Simulation summary

compound; space group; system; method; surface energy [J m-2]; expt.
InCrO4; Cmcm; (001) surface, ending in half a plane of In over O; r²SCAN+U; 0.68; -
trigonal LaSc3B4O12; -; (01-12) face, outermost layer half a plane of O, subsurface ScB, half a plane of O and O; r2SCAN; 1.15; -
TaAgF6; P42/mcm; (102) face, outermost layer F, subsurface F and F; r2SCAN; 0.16; -
B11 AgTi; -; (101) face, outermost layer Ag, subsurface Ti; r2SCAN; 1.83; -
V10Si6C; P-31m; (10-11) face, outermost layer V, subsurface VSi; r2SCAN; 2.72; -
Ta2N; P-31m; (10-10) face, outermost layer half a plane of Ta2N, subsurface Ta2N; r2SCAN; 3.00; -
CaF2; Fm-3m; (110) surface, ending in half a plane of CaF2 over CaF2; r2SCAN; 0.66; CaF2 (Fm-3m): surface energy = 0.45 J/m² (experimental)
NiZr2P; P21/m; (10-1) face, outermost layer 2 Zr, subsurface NiP; r2SCAN; 1.70; -
AgCoTe4; C2/m; (20-1) surface, ending in half a plane of Ag over Te; r²SCAN+rVV10; 0.74; -
AuGd; Cmcm; (010) face, outermost layer Gd, subsurface Au; r2SCAN; 0.99; -
AgPS; Pnma; (100) face, outermost layer S, subsurface Ag; r2SCAN; 0.27; -
Ca2NiN2; I4/mmm; (110) surface, ending in Ca2NiN2 over Ca2NiN2; r2SCAN; 0.75; -
MgCa2Ba8; C2/m; (010) face, outermost layer MgCa2Ba8, subsurface MgCa2Ba8; r2SCAN; 0.34; -
Fe2B7; Pbam; (100) face, outermost layer Fe, subsurface 3 B; r2SCAN; 3.42; -
InSe; Pnnm; (110) face, outermost layer Se, subsurface Se and In; r²SCAN+rVV10; 0.53; -
LaAsO4; I41/a; (001) surface, ending in 2 O over LaAs; r2SCAN; 0.78; -